First-principles data

When NbRu2Ni [P4/mmm] (-3.6% biaxial strain in the (100) plane, other dimensions held) is calculated with DFT (r2SCAN), the mean distance to the closest neighbouring atom is 2.577 angstrom, the min. Ru–1NN distance is 2.577 angstrom and the d_max from Ru to its first coordination shell is 2.666 angstrom. When Ba2PbAsBi [Cmc2_1] (using the Ba2HgAsBi cell parameters) is calculated with DFT (r2SCAN), the mean distance to the closest neighbouring atom is 3.061 angstrom and the average distance from the Pb site to its 2 nearest neighbors is 2.861 angstrom. We ran DFT (r2SCAN) on SnPtO4 [Cmmm] ((100)-plane biaxial strain: +1.5%, cell clamped out of plane) and found that its mean distance to the closest neighbouring atom is 2.024 angstrom, its min. Pt–1NN distance is 2.000 angstrom and its d_max from Pt to its first coordination shell is 2.042 angstrom. When AgHgSI [Pmma] ((001)-plane biaxial strain: +2.4%, cell clamped out of plane) is calculated with DFT (r2SCAN), the mean distance to the closest neighbouring atom is 2.602 angstrom, the min. S–1NN distance is 2.404 angstrom and the d_max from S to its first coordination shell is 2.598 angstrom. We ran DFT (PBEsol) on Co2Sb3 [R-3c] (using the Mo2Sb3 cell parameters) and found that its mean distance to the closest neighbouring atom is 2.568 angstrom and its average distance from the Co site to its 6 nearest neighbors is 2.649 angstrom. When Cr2Mn3Al [P4/mmm] (+1.5% biaxial strain in the (100) plane, other dimensions held) is calculated with DFT (r2SCAN), the mean distance to the closest neighbouring atom is 2.416 angstrom, the min. Mn–1NN distance is 2.364 angstrom and the d_max from Mn to its first coordination shell is 2.849 angstrom. We ran DFT (r2SCAN) on V5RhIn2 [P-4m2] ([100], [001] shear strain component = +1.5%) and found that its mean distance to the closest neighbouring atom is 2.514 angstrom, its min. Rh–1NN distance is 2.490 angstrom and its d_max from Rh to its first coordination shell is 3.065 angstrom. We ran DFT (r2SCAN) on ordered BaSe0.8Te0.2 [I4/m] (using the Sr5Se4Te cell parameters) and found that its mean distance to the closest neighbouring atom is 3.135 angstrom and its average distance from the Ba site to its 6 nearest neighbors is 3.187 angstrom. When WCo3Si5 [I-4m2] ((001)-plane biaxial strain: +1.6%, cell clamped out of plane) is calculated with DFT (r2SCAN), the mean distance to the closest neighbouring atom is 2.349 angstrom, the min. W–1NN distance is 2.363 angstrom and the d_max from W to its first coordination shell is 2.363 angstrom. When TiB12 [Fm-3m] (using the HfB12 cell parameters) is calculated with DFT (r2SCAN), the mean distance to the closest neighbouring atom is 1.755 angstrom and the average distance from the Ti site to its 24 nearest neighbors is 2.736 angstrom. When Zr2TiWN4 [C2/m] (-1.5% biaxial strain in the (100) plane, other dimensions held) is calculated with DFT (r2SCAN), the mean distance to the closest neighbouring atom is 2.143 angstrom, the min. Zr–1NN distance is 2.214 angstrom and the d_max from Zr to its first coordination shell is 2.252 angstrom. When NpCl3 [P6_3/m] (+1.5% strain along [0001], no Poisson relaxation) is calculated with DFT (PBEsol), the mean distance to the closest neighbouring atom is 2.866 angstrom, the min. Cl–1NN distance is 2.866 angstrom and the d_max from Cl to its first coordination shell is 2.867 angstrom. When Fe5Pb [P-3m1] (without spin polarization) is calculated with DFT (PBEsol) (remark: doubtful), the mean distance to the closest neighbouring atom is 2.267 angstrom. We ran DFT (r2SCAN) on Sr6TaO8 [Fm-3m] ((001)-plane biaxial strain: -3%, cell clamped out of plane) and found that its mean distance to the closest neighbouring atom is 2.268 angstrom, its min. O–1NN distance is 2.020 angstrom and its d_max from O to its first coordination shell is 2.550 angstrom. We ran DFT (r2SCAN) on V2Re7 [P-3m1] (-2.4% biaxial strain in the (0001) plane, other dimensions held) and found that its mean distance to the closest neighbouring atom is 2.575 angstrom, its min. V–1NN distance is 2.572 angstrom and its d_max from V to its first coordination shell is 2.664 angstrom. We ran hybrid DFT (HSE06) on Ga4Al2PSb5 [R3] (-4.5% biaxial strain in the (10-10) plane, other dimensions held) and found that its mean distance to the closest neighbouring atom is 2.467 angstrom, its min. Sb–1NN distance is 2.546 angstrom and its d_max from Sb to its first coordination shell is 2.634 angstrom. When PdSe [R-3m] (using the PtSe cell parameters) is calculated with r2SCAN+rVV10, the mean distance to the closest neighbouring atom is 2.444 angstrom and the average distance from the Pd site to its 6 nearest neighbors is 2.556 angstrom. When a sheet of HfS2 is calculated with DFT (r2SCAN), the mean distance to the closest neighbouring atom is 2.541 angstrom, the thickness between the outermost atoms is 2.859 angstrom, the lattice parameter a is 3.638 angstrom and the average distance from the Hf site to its 6 nearest neighbors is 2.541 angstrom. When Nb3TaVN5 [Cm] ((001)-plane biaxial strain: +2%, cell clamped out of plane) is calculated with DFT (r2SCAN), the mean distance to the closest neighbouring atom is 2.186 angstrom, the min. Nb–1NN distance is 2.127 angstrom and the d_max from Nb to its first coordination shell is 2.259 angstrom. When C6H8O4 [P1] (pressure: 4 GPa) is calculated with r2SCAN+D3(BJ), the mean distance to the closest neighbouring atom is 1.092 angstrom, the min. O–1NN distance is 0.974 angstrom and the d_max from O to its first coordination shell is 1.435 angstrom. We ran DFT (PBEsol) on Ag5CoAl4 [P4/mmm] (on the lattice of Ir5CoAl4) and found that its mean distance to the closest neighbouring atom is 2.559 angstrom and its average distance from the Ag site to its 8 nearest neighbors is 2.581 angstrom. We ran hybrid DFT (HSE06) on CsAuS2O8 [P-1] (using the RbAuS2O8 cell parameters) and found that its mean distance to the closest neighbouring atom is 1.645 angstrom and its average distance from the Cs site to its 12 nearest neighbors is 3.238 angstrom. When Co5Cu3 [R-3m] ((0001)-plane biaxial strain: +2.25%, cell clamped out of plane) is calculated with DFT (PBEsol), the mean distance to the closest neighbouring atom is 2.499 angstrom, the min. Co–1NN distance is 2.499 angstrom and the d_max from Co to its first coordination shell is 2.528 angstrom. We ran DFT (r2SCAN) on Hf4Ag3Au5 [I4mm] (using the Ti4Ag3Au5 cell parameters) and found that its mean distance to the closest neighbouring atom is 2.803 angstrom and its average distance from the Hf site to its 12 nearest neighbors is 2.962 angstrom.